Computed values

crystal, space group, case, theory, result
CsNp(SO4)2, P21/c, -, DFT (r2SCAN), energy above hull 0.0 meV/atom; cohesive energy 5.01 eV/atom; density 5.04 g/cm³; formation energy with spin-orbit coupling -2.184 eV/atom
monoclinic CsV3[BP2O8(OH)2]2·2H2O, "C2/m, no. 12", -, r2SCAN+U shifted to the HSE06 gap, onset of direct absorption at 1 per μm 2.97 eV; theoretical onset above band gap 0.02 eV; onset of direct absorption at 10 per μm 5.53 eV; direct absorption at 589 nm 0.00 per μm; efficiency of an ideal solar cell 0.5 μm thick by direct absorption 2.2 %
Sc4SiAsSe2, P2/m, -, DFT (r2SCAN), elastic constant (C46) 15.3 GPa
monoclinic Y2Rh3Ir3B4, "P2/m, no. 10", -, DFT (r2SCAN), permittivity at 633 nm (ε1) 0.04; permittivity at 633 nm (ε2) 19
tetragonal SrLaAu2, "P4/mmm, no. 123", -, DFT (r2SCAN), daylight through a 10 nm film 54 %; width of hyperbolic range 0.00 eV; mean interband ε2 from 800 to 2500 nm 17
MgCr2O(PO4)2, Pnma, -, r2SCAN+U shifted to the HSE06 gap, refractive index at long wavelengths 1.78; electronic permittivity 3.16; refractive index at 589 nm 1.81; birefringence at long wavelengths 0.053; birefringence at 589 nm 0.054; Abbe number 41
MgV3O6, P1, -, r2SCAN+U shifted to the HSE06 gap, refractive index at 589 nm (at 20° from c) 2.39; refractive index at 589 nm (nearly perpendicular to the ac plane) 3.01; refractive index at 589 nm (at 7° from a) 3.39
Sr3CaPo4, Cmmm, -, r2SCAN+rVV10, hole mass (along c) 0.58 m_e; hole mass (along b) 0.58 m_e; hole mass (along a) 0.59 m_e
rhombohedral ScBe3As3, "R-3, no. 148", -, DFT (r2SCAN), nearest neighbours (Be–As) 2.27 Å; nearest neighbours (Sc–As) 2.73 Å
orthorhombic Au2PdAl, "Fmmm, no. 69", -, DFT (r2SCAN), mean interband ε2 from 800 to 2500 nm 33
tetragonal Sr2Cu3Ga5, "P-4m2, no. 115", -, DFT (r2SCAN), plasma frequency 4.90 eV; rms Fermi velocity 7.25 ×10⁵ m/s; resistivity times mean free path 16.0 ×10⁻¹⁶ Ω m²; lowest plasma frequency 2.37 eV; highest plasma frequency 5.76 eV; resistivity times mean free path along best axis 11.8 ×10⁻¹⁶ Ω m²
cubic MgZrCuAg, "F-43m, no. 216", -, DFT (r2SCAN), mean Bader charge (Mg) 1.55 e; mean Bader charge (Zr) 1.42 e; mean Bader charge (Cu) -1.33 e; mean Bader charge (Ag) -1.64 e
monoclinic Hf3Se4, "C2/m, no. 12", -, DFT (r2SCAN), formation energy -1.35 eV/atom
monoclinic Y5V2O12, "C2/m, no. 12", -, r2SCAN+U, field gradient Vzz (V) -3.14 ×10²¹ V/m²; field gradient's asymmetry (V) 0.21; quadrupole coupling size (V) 3.95 MHz; highest NQR line (V) 0.842 MHz
PdSn3, Cmce, -, DFT (r2SCAN), interband ε2 (3 eV) 15; interband ε2 (5 eV) 5.5
Sr3GeAs4, Pnma, -, r2SCAN+rVV10, energy above hull 66 meV/atom; cohesive energy 3.75 eV/atom; density 4.85 g/cm³
tetragonal Ba2Ca2Sb2F, "I4/mmm, no. 139", -, r2SCAN+rVV10, interband ε2 (0.5 eV) 1.6; interband ε2 (0.75 eV) 0.97; interband ε2 (1 eV) 3.4; interband ε2 (1.25 eV) 3.6; interband ε2 (1.5 eV) 4.8; interband ε2 (2 eV) 3.8
Heusler Ru2CrSn, -, Ru-99 Mossbauer data, DFT (r2SCAN), isomer shift against Ru metal (Ru) -0.50 mm/s; quadrupole coupling (Ru) -0.03 mm/s; field gradient Vzz (Ru) -0.35 ×10²¹ V/m²; field gradient's asymmetry (Ru) 0.49
orthorhombic Sr2Cu5Zn4, "Fmmm, no. 69", -, DFT (r2SCAN), shear modulus 28.0 GPa; Young's modulus 74.0 GPa; Poisson ratio 0.32; density 6.36 g/cm³; hydrostatic bulk modulus 66.2 GPa; universal anisotropy index 0.87
monoclinic Y3ZnGa3, "C2/m, no. 12", -, DFT (r2SCAN), "electrons per atom (filled shells, Y 4d) 2.0; band centre from the Fermi level (filled shells, Y 4d) -1.78 eV; electrons per atom (filled shells, Zn 3d) 9.9; band centre from the Fermi level (filled shells, Zn 3d) -7.44 eV; electrons per atom (filled shells, Ga 4s) 1.2; band centre from the Fermi level (filled shells, Ga 4s) -6.39 eV"
rhombohedral LaCo3Si7, "R-3c, no. 167", -, DFT (r2SCAN), interband ε2 (0.5 eV) 16; interband ε2 (0.75 eV) 21; interband ε2 (1 eV) 22; interband ε2 (1.25 eV) 24; interband ε2 (1.5 eV) 21; interband ε2 (2 eV) 22
hexagonal Hf4GaPN2, "P-6m2, no. 187", -, DFT (r2SCAN), states at Fermi level with spin-orbit coupling 0.30 per eV per atom
monoclinic Zr4CON2, "P2/m, no. 10", -, DFT (r2SCAN), "electrons per atom (filled shells, N 2p) 4.1; band centre from the Fermi level (filled shells, N 2p) -5.40 eV"
La2CuGa4Al3, P-4m2, -, DFT (r2SCAN), colour CIELAB (L*) 82; colour CIELAB (a*) 0.00; colour CIELAB (b*) 2; colour CIELAB (C*) 2